[r2SCAN] ScMnY2S6 (P2_1/c), at a temperature of 300 K: ω at 50% κph accumulation = 57 cm-1, ω at 90% κph accumulation = 192 cm-1
[r2SCAN+rVV10] In2CuAgSe4 (I-4): Δa/a0 in percent at a ΔV/V0 of 1% = 0.35, Δc/c (%) per 1% ΔV/V = 0.29